{"formula": "monoclinic ordered Ga0.125Al0.875N", "sg": "Cm", "case": "Na_{Al}, an ordered alloy, on the 2a site with 4 N neighbours at a mean 1.90 Å, with the pure elements as reservoirs", "xc": "r²SCAN with HSE06 band edges", "remark": "a lower state may be missing; not converged with the cell's size; not checked against measurements", "defect formation enthalpy with the Fermi energy at midgap [eV]": 5.74, "preferred defect charge q with the electron chemical potential at mid-gap [e]": -2}
{"formula": "zinc-blende AlP", "sg": "F-43m", "case": "Zn_{Al}, with the pure elements as reservoirs", "xc": "rev-vdW-DF2 with HSE06 band edges", "remark": "not checked against measurements", "defect formation enthalpy with the Fermi energy at midgap [eV]": 1.26, "preferred defect charge q with the electron chemical potential at mid-gap [e]": -1}
{"formula": "zinc-blende GaSb", "case": "W_{i}, with the pure elements as reservoirs", "xc": "rev-vdW-DF2 with HSE06 band edges", "remark": "an unsure finite-size correction; a lower state may be missing; not checked against measurements", "defect formation enthalpy with the Fermi energy at midgap [eV]": 4.47, "preferred defect charge q with the electron chemical potential at mid-gap [e]": 0.00}
{"formula": "zinc-blende ZnS", "case": "As_{S}, with the pure elements as reservoirs", "xc": "rev-vdW-DF2 with HSE06 band edges", "remark": "not checked against measurements", "defect formation enthalpy with the Fermi energy at midgap [eV]": 2.26, "preferred defect charge q with the electron chemical potential at mid-gap [e]": -1}
{"formula": "Si2ON2", "sg": "Cmc21", "case": "Se on O's site, with the pure elements as reservoirs", "xc": "r²SCAN with HSE06 band edges", "remark": "not converged with the cell's size; not checked against measurements", "defect formation enthalpy with the Fermi energy at midgap [eV]": 5.02, "preferred defect charge q with the electron chemical potential at mid-gap [e]": 0.00}
{"formula": "wurtzite CdSe", "sg": "P63mc", "case": "N on Se's site, with the pure elements as reservoirs", "xc": "rev-vdW-DF2 with HSE06 band edges", "remark": "not checked against measurements", "defect formation enthalpy with the Fermi energy at midgap [eV]": 3.08, "preferred defect charge q with the electron chemical potential at mid-gap [e]": -1}
{"formula": "YAG (Y3Al5O12)", "case": "La_{Y}, with the pure elements as reservoirs", "xc": "hybrid DFT (HSE06)", "remark": "a hybrid suits this metal reservoir poorly; not checked against measurements", "defect formation enthalpy with the Fermi energy at midgap [eV]": 0.92, "preferred defect charge q with the electron chemical potential at mid-gap [e]": 0.00, "formation energy at the VBM for charge state 0 [eV]": 0.92}
{"formula": "zinc-blende InAs", "sg": "F-43m", "case": "Gd on In's site, with the pure elements as reservoirs", "xc": "hybrid DFT (HSE06)", "remark": "the guest's 4f shell is frozen; not checked against measurements", "defect formation enthalpy with the Fermi energy at midgap [eV]": -1.12, "preferred defect charge q with the electron chemical potential at mid-gap [e]": 0.00, "formation energy at the VBM for charge state 0 [eV]": -1.12}